First-principles data

Task: estimate the EV93 result for Pt2NbSe4Te2 [Cm, no. 8] (under uniaxial strain of +1% in the [010] direction).
Answer: DOS within ~0.2 eV of E_F 0.475 states/eV per atom

Q: What does PBEsol give for YAgGa [C2/m]?
A: The V/N is 20 Å³ per atom.